First-principles data

tetragonal RbNaPb2F6 [#123] was studied in revPBE+D3(BJ), where its CBM effective mass equals 0.43 m₀.
cubic potassium hexachlorotellurate (2 GPa) was studied in DFT-PBEsol, where its CBM effective mass equals 0.44 m₀.
Within DFT-PBE, cubic Sr7CaTi8O24 [#221] (-1% (111) biaxial strain) is found to have a CBM effective mass of 0.57 m₀.
trigonal La2Y2Lu2O9 [#156] (ε_[0001] = -1.2%, uniaxial) was studied in DFT-r2SCAN (remark: doubtful), where its CBM effective mass equals 1.99 m₀.